DFT results

1. ZnO (zinc monoxide), oxygen-site sulfur, charge +1, spin 1/2, about C1 symmetry, nucleus: Zn with 3 O at 1.95 to 1.96 Å and 1 S at 2.27 Å, 2.27 Å from the atom with the most spin: DFT-HSE06 (remark: this charge is never the stable one; not fully relaxed; probably depends on the cell's size; sensitive to the k-mesh; the isotropic part lacks core polarization) isotropic hyperfine coupling constant of ⁶⁷Zn -10.6 MHz, ⁶⁷Zn dipolar hyperfine coupling T (A∥ = a_iso + 2T) -1.03 MHz